Calculated properties

Calculations on BaZnW2Te6 (C2/m) with DFT (r2SCAN) yield a net magnetic moment of 0.00 μB/atom.